Computed values

Within PBE0-D3(BJ)//ωB97X-D3(BJ), the gas-phase dissociative electron attachment e⁻ + ZrO(OH) → ZrO + OH⁻ (remark: not checked against measurements; a ground state's spin is unsure) is found to have a 0 K thermochemical limit for the reaction of 3.55 eV.
Within ωB97M-V//ωB97X-D3(BJ), the gas-phase dissociative ionization e⁻ + Ru(EtCp)Me(CO)2 → Ru(EtCp)(CO)2⁺ (rearranged) + CH3 + 2 e⁻ (remark: not checked against measurements) is found to have a 0 K thermochemical limit for the reaction of 8.88 eV.
the gas-phase dissociative electron attachment e⁻ + Hf(NMe2)2(OEt) → Hf(NMe2)2 + OEt⁻ was studied in ωB97M-V//ωB97X-D3(BJ) (remark: not checked against measurements), where its 0 K thermochemical limit for the reaction equals 3.27 eV.
the electron-induced dipolar dissociation of gaseous SF4Br into Br⁻ and SF4⁺ was studied in B2GP-PLYP-D3(BJ)//ωB97X-D3(BJ) (remark: not checked against measurements; a species has a lower, rearranged form; the neutral has a lower form), where its 0 K thermochemical limit for the reaction equals 7.70 eV.
Within ωB97M-V//ωB97X-D3(BJ), the gas-phase dissociative electron attachment e⁻ + GeH2Et → GeH2⁻ + C2H5 (remark: not checked against measurements) is found to have a 0 K thermochemical limit for the reaction of 0.92 eV.
Within B2GP-PLYP-D3(BJ)//ωB97X-D3(BJ), the gas-phase dissociative electron attachment e⁻ + HCOCl → CHCl⁻ + O (remark: not checked against measurements) is found to have a 0 K thermochemical limit for the reaction of 6.51 eV.
the gas-phase ion-pair formation e⁻ + Mo(CO)2(CNMe) → Mo(CO)2⁺ + CNMe⁻ (as loosely held pieces) + e⁻ (CNMe: methyl isocyanide) was studied in B2GP-PLYP-D3(BJ)//ωB97X-D3(BJ) (remark: not checked against measurements), where its 0 K thermochemical limit for the reaction equals 10.05 eV.
Within r2SCAN-D4//ωB97X-D3(BJ), the TeH⁺ + F + 2e⁻ channel in electron ionization of gaseous TeHF (remark: not checked against measurements) is found to have a 0 K thermochemical limit for the reaction of 12.41 eV.
Within CCSD(T)//ωB97X-D3(BJ), the electron-induced dipolar dissociation of gaseous HfCl3Br into Cl⁻ and HfCl2Br⁺ (remark: not checked against measurements) is found to have a 0 K thermochemical limit for the reaction of 9.40 eV.
Within CCSD(T)//ωB97X-D3(BJ), the gas-phase dissociative ionization e⁻ + CFI2 → CFI⁺ + I + 2 e⁻ (remark: not checked against measurements) is found to have a 0 K thermochemical limit for the reaction of 10.66 eV.
Within PBE0-D3(BJ)//ωB97X-D3(BJ), the gas-phase dissociative electron attachment e⁻ + AlCl2(NHMe) → AlCl2⁻ + NHMe (remark: not checked against measurements) is found to have a 0 K thermochemical limit for the reaction of 1.82 eV.
Within ωB97M-V//ωB97X-D3(BJ), the gas-phase electron-impact dissociative ionization MoOCl + e⁻ → O⁺ + MoCl + 2e⁻ (remark: not checked against measurements) is found to have a 0 K thermochemical limit for the reaction of 19.84 eV.
Within CCSD(T)//ωB97X-D3(BJ), the gas-phase dissociative electron attachment e⁻ + TiHF2 → TiF2 + H⁻ (remark: not checked against measurements) is found to have a 0 K thermochemical limit for the reaction of 2.14 eV.
Within PBE0-D3(BJ)//ωB97X-D3(BJ), the gas-phase dissociative electron attachment e⁻ + GaMe2(OAc) → GaMe(OAc)⁻ + CH3 (remark: not checked against measurements) is found to have a 0 K thermochemical limit for the reaction of 1.83 eV.
Within ωB97M-V//ωB97X-D3(BJ), the gas-phase dissociative electron attachment e⁻ + Cu(hfac)(vtms) → Cu(vtms) + hfac⁻ (hfac: hexafluoroacetylacetonato, vtms: vinyltrimethylsilane) (remark: not checked against measurements) is found to have a 0 K thermochemical limit for the reaction of 1.15 eV.
Within r2SCAN-D4//ωB97X-D3(BJ), dissociative electron ionisation of an isolated ZrCl3(OAc) molecule into ZrCl3⁺, neutral OAc and 2 outgoing electrons (remark: not checked against measurements) is found to have a 0 K thermochemical limit for the reaction of 12.78 eV.
the gas-phase dissociative ionization e⁻ + MoCp(CO) → MoCp + CO⁺ + 2 e⁻ was studied in ωB97M-V//ωB97X-D3(BJ) (remark: not checked against measurements; a ground state's spin is unsure), where its 0 K thermochemical limit for the reaction equals 16.25 eV.
the CHFCl⁺ + Cl + 2e⁻ channel in electron ionization of gaseous CHFCl2 was studied in PBE0-D3(BJ)//ωB97X-D3(BJ), where its 0 K thermochemical limit for the reaction equals 11.85 eV.
the gas-phase dissociative electron attachment e⁻ + B(O)Me → BMe + O⁻ was studied in ωB97M-V//ωB97X-D3(BJ) (remark: not checked against measurements), where its 0 K thermochemical limit for the reaction equals 7.76 eV.
the gas-phase dissociative electron attachment e⁻ + SnMe3Br → SnMe2Br + CH3⁻ was studied in ωB97M-V//ωB97X-D3(BJ) (remark: not checked against measurements), where its 0 K thermochemical limit for the reaction equals 2.88 eV.
the gas-phase dissociative ionization e⁻ + c-C4F8 → c-C4F7⁺ + F + 2 e⁻ (parent molecule: octafluorocyclobutane) was studied in r2SCAN-D4//ωB97X-D3(BJ), where its 0 K thermochemical limit for the reaction equals 14.85 eV.
the gas-phase dissociative ionization e⁻ + GeMe2(OMe) → GeMe2 + OCH3⁺ (rearranged) + 2 e⁻ was studied in r2SCAN-D4//ωB97X-D3(BJ) (remark: not checked against measurements; a structure keeps a stray imaginary mode), where its 0 K thermochemical limit for the reaction equals 10.13 eV.
the gas-phase DEA reaction SnHI2 + e⁻ → SnI2⁻ + H was studied in B2GP-PLYP-D3(BJ)//ωB97X-D3(BJ) (remark: not checked against measurements), where its 0 K thermochemical limit for the reaction equals -0.78 eV.
Within PBE0-D3(BJ)//ωB97X-D3(BJ), the gas-phase DEA pathway from La(CF3)2 to the fragment anion CF3⁻ and its neutral counterpart La(CF3) (remark: not checked against measurements; the neutral has a lower form) is found to have a 0 K thermochemical limit for the reaction of 1.64 eV.